Computed values

Crystal	Symmetry	System	Theory	Remark	Result
tetragonal Zr$_{2}$Cd$_{3}$	P4/nmm	on the lattice of Zr2Au3	r²SCAN	without LO-TO splitting	highest zone-center phonon frequency 208 cm⁻¹
orthorhombic Y$_{2}$InBiO$_{7}$	Ama2	-	r²SCAN	-	formation energy -2.50 eV per atom
Y2HfTi3Ir4	C222	+1.6% uniaxial strain along [100]	OFR2	-	density of states within about 0.2 eV of the Fermi level 0.979 states/eV per atom; energy relative to the unstrained cell 1.882 meV/atom; uniaxial stress, positive in tension 2.137 GPa
tetragonal Al$_{5}$GaSn	P4/mmm	-	PET-OMAD-S (machine-learned potential)	-	elastic constant C44 6.04 GPa; Poisson's ratio (Hill average) 0.425; longitudinal speed of sound in a polycrystal 4.375 km/s; transverse speed of sound in a polycrystal 1.583 km/s; elastic Debye temperature 200.6 K
tetragonal CdNbPt$_{2}$	P4/mmm	-	DFT-LDA	-	bulk modulus 213 GPa
Cu2In	Fd-3m	-	optB88-vdW	-	volume 15.3 Å³ per atom
hexagonal Zr$_{4}$GaSnN$_{2}$	P$\bar{6}$m2	-	HSE	-	calculated band gap 0.00 eV
tetragonal ScHf$_{2}$Ir$_{3}$	P4/mmm	-	HISS	without LO-TO splitting	highest zone-center phonon frequency 299 cm⁻¹